DFT results

HfPt₂S₃Se₃ (P3m1), V_{S}⁰ defect (site 1 of 3), 36-atom supercell, elemental reference states | PET-MAD-S 1.6 (machine-learned potential) (remark: doubtful: it includes the strain energy of another functional's geometry) | formation energy: 2.6 eV
Ti4AlGeN2 (P-6m2), (11-20) surface, 7.4 Å film | DFT (PBEsol) | work function: 3.5 eV
In₄N₂PAs (P1) | r2SCAN meta-GGA | lattice constant a: 3.860 Å | lattice constant b: 6.712 Å | lattice constant c: 6.843 Å | density: 5.874 g/cm³ | mean distance to the nearest neighbour: 2.286 Å | mean distance from As to its 4 nearest neighbours: 2.558 Å
Ba2Pd6CuP (R-3m), (11-20) surface, 10.2 Å film | DFT (PBEsol) | surface energy: 1.1 J/m²